DFT results

crystal & case & functional & remark & result \\
\hline
Si(100)-(2×1), with one H on each dimer atom & etch step (*Si)2(*SiH)SiCl + HCl(g) → (*Si)(*SiH)SiCl2 + *SiH (HCl breaking the Si-Si back bond), 1.18 nm² cell & transition-state theory on HSE06-D3(BJ)//r2SCAN+rVV10 & r2SCAN+rVV10 missed its lab check on barriers; other bonds change too & log10 of the reaction rate per free site (s⁻¹) from the gas at 1 Torr and 25 °C -21.4; log10 of the reaction rate per free site (s⁻¹) from the gas at 1 Torr and 250 °C -11.0; log10 of the reaction rate per free site (s⁻¹) from the gas at 1 Torr and 600 °C -5.3; log10 of the rate constant (s⁻¹) from the adsorbed state at 25 °C -15.6; log10 of the rate constant (s⁻¹) from the adsorbed state at 250 °C -3.8 \\
clean, fully strained Si$_{0.5}$Ge$_{0.5}$(001)-2×1, lattice-matched in plane to Si (strain −2.0%) & reaction SiH3CH3(g) → SiH2CH3* + H* (dissociative adsorption; SiH2CH3 goes to the Si atom and H to the Ge atom) at the two atoms of one dimer (bare Si and bare Ge), surface cell area 2.36 nm² & transition-state theory on RPBE//r2SCAN+rVV10 & r2SCAN+rVV10 missed its lab check on barriers; one random arrangement of the alloy & log10 of the reaction rate per free site in s⁻¹ from the gas at 1 Torr and 400 °C -3.3; log10 of the reaction rate per free site in s⁻¹ from the gas at 1 Torr and 600 °C -2.1; log10 of the reaction rate per free site in s⁻¹ from the gas at 1 Torr and 800 °C -1.2; log10 of the reaction rate per free site in s⁻¹ from the gas at 1 Torr and 1000 °C -0.6 \\
α-cristobalite SiO$_2$(101) with an F coverage of 4.9 nm⁻² & ligand transfer F* + AlCl2(CH3) → Cl* + AlFCl(CH3), which hands Cl to a top Si atom (originally bonded to 3 O and 1 F), surface unit cell of 1.63 nm² & transition-state theory on rev-vdW-DF2//r2SCAN+rVV10 & r2SCAN+rVV10 missed its lab check on barriers; a higher saddle may lie on the way; the products lie above the transition state & log10 of the reaction rate per free site (s⁻¹) from the gas at 1 Torr and 150 °C -4.5; log10 of the reaction rate per free site (s⁻¹) from the gas at 1 Torr and 250 °C -3.7; log10 of the reaction rate per free site (s⁻¹) from the gas at 1 Torr and 350 °C -3.0; log10 of the rate constant (s⁻¹) from the adsorbed state at 150 °C 2.2; log10 of the rate constant (s⁻¹) from the adsorbed state at 250 °C 4.0; log10 of the rate constant (s⁻¹) from the adsorbed state at 350 °C 5.3 \\